Computed values

Within r²SCAN+rVV10, a free-standing (101) slab of tetragonal (P42/nmc) HfO$_2$ with 6 cation layers (indexed on a 3.6 × 3.6 × 5.2 Å cell, with 2 H2O taken up on each face, doped with 1 La for Hf and 1 interstitial H per 45 Å² cell, dopants in the outermost cation layer at the face with the lower vacuum level before doping) (remark: this method missed its lab check; includes the doped film's leaving its phase) is found to have a segregation energy from the film's middle (negative if favorable) of -1.931 eV per La.
an unsupported 6-cation-layer (001) slab cleaved from ferroelectric o-ZrO$_2$ (Pca21) (polar axis c, 1×2 cell, with 2 × (OH⁻ added on the positive face and H⁺ added on the negative face), doped with 2 La for Zr and 1 O vacancy per 53 Å² cell, dopants in the outermost cation layer at the polarization's positive face) was studied in r²SCAN on r²SCAN+rVV10 geometries (remark: the same calculation in r2SCAN+rVV10 missed its lab check; the doped film is only metastable with the dopants in the middle; includes a rearrangement of a face with the dopants in the middle), where its segregation energy from the film's middle (negative if favorable) equals -0.837 eV per La.
a substrate-free GeO$_2$ film (tetragonal rutile, P42/mnm) with (110) orientation and 6 layers of cations (2×1 cell, bare, doped with 2 La for Ge and 1 O vacancy per 36 Å² cell, dopants in the second cation layer) was studied in r²SCAN on r²SCAN+rVV10 geometries (remark: the same calculation in r2SCAN+rVV10 missed its lab check), where its segregation energy from the film's middle (negative if favorable) equals -0.050 eV per La.